Simulation summary

## Hf on W's site beside an adatom of H in free-standing monolayer 2H-WSe2
hybrid DFT (HSE06) results
remark: the same atoms are lower as another defect; not checked against measurements
pairing energy (neutral pair from neutral constituents, energy cost of separating the pair): 1.55 eV

## vacancy of S beside a vacancy of S across the layer in free-standing monolayer 2H-MoS2
r2SCAN+rVV10 results
remark: not checked against measurements
pairing energy (neutral pair from neutral constituents, energy cost of separating the pair): 0.09 eV

## (Ti_WV_S) pair in suspended monolayer 2H-WS2
rev-vdW-DF2 results
remark: not checked against measurements
pairing energy (neutral pair from neutral constituents, energy cost of separating the pair): 0.17 eV